{"compound": "RbIn4I5", "space_group": "I4/m", "method": "LDA", "heat of formation [eV/atom]": -0.84}